Simulation summary

Sc5CoNi4 (No. 123) by r²SCAN -> shortest Sc–Co distance 2.71 Å, shortest Sc–Ni distance 2.72 Å
NbNi3Se4 (No. 215) by r²SCAN -> shortest Ni–Se distance 2.41 Å, shortest Nb–Se distance 2.45 Å
Sr2GaSnP (No. 11) by r2SCAN+rVV10 -> shortest Ga–P distance 2.28 Å, shortest Ga–Sn distance 2.66 Å, shortest Sr–P distance 2.94 Å
MnRuP (No. 189) by r²SCAN -> shortest Ru–P distance 2.37 Å, shortest Mn–P distance 2.54 Å
Rb4LaNp3O12 (No. 229) by r²SCAN -> shortest Np–O distance 1.98 Å, shortest La–O distance 2.38 Å, shortest Rb–O distance 3.08 Å
BaMgAlSi2 (No. 119) by r²SCAN -> shortest Si–Si distance 2.67 Å, shortest Al–Si distance 2.69 Å, shortest Mg–Si distance 2.69 Å, shortest Ba–Si distance 3.42 Å
C4H12N4O6 (No. 15) by r2SCAN+rVV10 -> shortest H–N distance 1.04 Å, shortest C–H distance 1.09 Å, shortest O–N distance 1.24 Å
Pt6InGe (No. 123) by r²SCAN -> shortest Pt–Ge distance 2.76 Å, shortest Pt–Pt distance 2.76 Å, shortest Pt–In distance 2.81 Å
CaPdTe (No. 186) by r²SCAN -> shortest Pd–Te distance 2.64 Å, shortest Ca–Pd distance 3.29 Å
p-dichlorobenzene (C6H4Cl2) (No. 14) by r2SCAN+rVV10 -> shortest C–H distance 1.08 Å, shortest C–C distance 1.39 Å, shortest C–Cl distance 1.74 Å
Cd2RhO4 (No. 55) by r²SCAN -> shortest Rh–O distance 1.99 Å, shortest Cd–O distance 2.27 Å
TlMnVS3 (No. 63) by r²SCAN -> shortest Mn–S distance 2.28 Å, shortest V–S distance 2.51 Å, shortest Tl–S distance 3.24 Å
ZrCo2Cu (P4/mmm) by r²SCAN -> shortest Co–Cu distance 2.61 Å, shortest Zr–Co distance 2.61 Å
C6H13Cl2NO5 (No. 4) by r2SCAN+rVV10 -> shortest H–O distance 0.98 Å, shortest H–N distance 1.04 Å, shortest C–H distance 1.09 Å, shortest C–O distance 1.25 Å, shortest C–N distance 1.50 Å, shortest C–Cl distance 1.78 Å
Pd8SnSb2 (No. 8) by r²SCAN -> shortest Pd–Sb distance 2.60 Å, shortest Pd–Sn distance 2.67 Å
Au2TcBr6 (No. 15) by r2SCAN+rVV10 -> shortest Tc–Br distance 2.41 Å, shortest Au–Br distance 2.44 Å
SrPd3Al2 (No. 191) by r²SCAN -> shortest Pd–Al distance 2.56 Å, shortest Sr–Al distance 3.30 Å
La2Ag3GaAl4 (No. 115) by r²SCAN -> shortest Ag–Al distance 2.55 Å, shortest Ga–Al distance 2.64 Å, shortest La–Al distance 3.35 Å
LiBa3N (P63/mmc) by r2SCAN+rVV10 -> shortest Ba–N distance 2.70 Å, shortest Li–Ba distance 4.12 Å
Mg2Ga4Sn (No. 2) by r²SCAN -> shortest Ga–Ga distance 2.57 Å, shortest Mg–Ga distance 2.81 Å, shortest Ga–Sn distance 2.85 Å
NiCu4ZnAl2 (No. 123) by r²SCAN -> shortest Cu–Al distance 2.57 Å, shortest Ni–Cu distance 2.57 Å, shortest Zn–Al distance 2.58 Å
Mg6Rh2Cu (No. 164) by r²SCAN -> shortest Mg–Cu distance 2.53 Å, shortest Mg–Rh distance 2.67 Å
Na2PdP (Cmcm) by r²SCAN -> shortest Pd–P distance 2.32 Å, shortest Na–P distance 2.92 Å
MnTaNbO6 (No. 18) by r2SCAN+U -> shortest Nb–O distance 1.80 Å, shortest Ta–O distance 1.82 Å, shortest Mn–O distance 2.14 Å